First-principles data

Pb4SSeTe2 [I4/mmm] by PBEsol -> volume per atom 30.4 A^3/atom
Pb5SnS3Te3 [P3m1] by PBEsol -> absorption edge at α = 10 μm⁻¹ 1.130 eV, reflectance (589 nm) 65.19 %, n at 589 nm 5.566, optical extinction coefficient at a wavelength of 589 nm 4.566, n at 193 nm 1.276, optical extinction coefficient at a wavelength of 193 nm 1.688
MnFe4Co2Pd [I4/mmm] by HSE06 -> volume per atom 13.1 A^3/atom
Ta4Fe2NiPtSn4 [I-4] by MACE-MPA-0 (machine-learned potential) -> Voigt–Reuss–Hill shear modulus 61.57 GPa, VRH Young's modulus 167.1 GPa, elastic stiffness c11 284.9 GPa, elastic stiffness c12 151.3 GPa, elastic stiffness c13 146.0 GPa, elastic stiffness c33 298.2 GPa